First-principles data

## MnP-type NiSi (Pnma, no. 62), (100)-oriented surface, slab thickness = 12.8 Å
SevenNet-0 (machine-learned potential) results
surface energy σ: 1.68 J/m2

## SrAlSnH (strontium aluminum tin hydride) (P3m1, no. 156), (11-20)-oriented surface, slab thickness = 8.9 Å
DFT (LDA) results
ionisation energy: 4.12 eV

## NiPtGeSi (Pmm2, no. 25), (110)-oriented surface, slab thickness = 7.1 Å
DFT-PBEsol results
⟨d_NN⟩: 2.366 Å
vertical distance between the film's topmost and bottommost nuclei: 4.997 Å
minimum interatomic distance: 2.287 Å

## 1T-TiSe2, neutral copper in an interstitial position (Cu_{i}), 27-atom supercell at -3.6% (0001) epitaxial strain
r²SCAN+rVV10 results
DOS within ~0.4 eV of E_F: 0.322 states/eV per atom

## Pt3TeSe5 (P3m1, no. 156)
DFT (LDA) results
remark: doubtful: the average over energy may be far from the value at the Fermi level itself, and can even change the other way
DOS within ~0.4 eV of E_F: 0.287 states/eV per atom

## 4H-SiC, (10-10)-oriented surface, 10.7 Å thick hydrogen-passivated film
DFT-r2SCAN results
computed direct band gap: 2.954 eV
experiment: bulk SiC (cubic, F-43m): smallest direct gap 6.0 eV (300 K)

## Au2AlSn (P-6m2)
SevenNet-0 (machine-learned potential) results
remark: doubtful: it relaxed to a cell whose proportions differ from the given one's by over 8%
min. optical phonon freq. at Γ (imag. as negative): 41.83 cm-1

## MnFeB8 (P2/m), (110) surface, 7.5 Å film
DFT (LDA) results
magnetic moment per atom: 0.04 μB per atom

## Ti-Mo compound TiMo (Cmmm, no. 65), (010)-oriented surface, slab thickness = 9.2 Å
DFT-PBEsol results
remark: doubtful: it includes the strain energy of another functional's geometry
surface energy σ: 2.39 J/m2

## Ga3AlAs3Sb (Cm)
DFT-PBEsol results
ΔH_f: -0.27 eV per atom

## InAl2P3 (Cmc21), (100) surface, 17.9 Å film
DFT-PBE results
ionisation energy: 5.62 eV

## InGaAlAs3 (indium gallium aluminum arsenide) (Imm2, no. 44), neutral lithium in an interstitial position (Li_{i}), calculated in a cell of 30 atoms
DFT-r2SCAN results
greatest distance moved by any host atom: 0.076 Å

## CoV2Se4 (cobalt vanadium selenide) (C2/m, no. 12)
DFT-PBEsol results
V/N: 16.0 Å³/atom

## Li4Zn4AsP3 (P-43m)
PBE+D3(BJ) results
directional harmonic mean hole mass ⟨1/m_h*⟩⁻¹: 0.206 m_e

## Ta-Ti-Ru compound TaTiRu2 (P4/mmm, no. 123), (110)-oriented surface, slab thickness = 4.3 Å
PET-OMat-S (machine-learned potential) results
surface energy σ: 2.20 J/m2

## Sn2Si3C4Ge (P3m1, no. 156), (11-20)-oriented surface, slab thickness = 6.9 Å
revPBE results
E_vac − E_CBM: 4.16 eV

## Ca2In2O5 (calcium indium oxide) (Ima2, no. 46), tin substitutional on indium (Sn_{In}) (4-fold site), on 1 of 8 sublattice sites
DFT-PBEsol results
remark: doubtful: it includes the strain energy of another functional's geometry
substitution energy: 0.55 eV

## InAl2As3 (indium aluminum arsenide) (P3m1, no. 156), (11-20)-oriented surface, slab thickness = 4.1 Å
DFT-PBEsol results
E_vac − E_CBM: 3.74 eV

## K-La-Al compound KLaAl8 (C2/m, no. 12), (010)-oriented surface, slab thickness = 4.4 Å
DFT-PBE results
surface energy σ: 0.83 J/m2

## HgZn3S4 (Cm), (010) surface, 7.9 Å film
DFT-PBE results
ionisation energy: 6.05 eV

## In2GaAlO6 (P-6m2), neutral O vacancy (next to 1 Ga and 3 In), 30-atom cell, from the pure elements
PBE+D3 results
remark: doubtful: it includes the strain energy of another functional's geometry
defect formation energy: 4.26 eV

## zabuyelite (Li2CO3) (C2/c, no. 15), (001)-oriented surface, slab thickness = 8.7 Å
DFT-PBE results
surface energy σ: 0.17 J/m2

## LiNa3H8N4 (C2, no. 5)
PET-OMAD-S (machine-learned potential) results
ΔH_f: -0.44 eV per atom

## Cs2TeBrCl5 (I4mm, no. 107)
DFT-r2SCAN results
directional harmonic mean hole mass ⟨1/m_h*⟩⁻¹: 1.751 m_e